Calculated properties

According to r2SCAN, B4CO4 (I-4) (remark: without LO-TO splitting) has a highest optical phonon frequency at Γ of 1174 cm-1.

At the PET-OMAD-S (machine-learned potential) level, CaAuO2 (C2/m) (same cell size and shape as SrAuO2) (remark: without LO-TO splitting) shows a highest optical phonon frequency at Γ of 544 cm-1.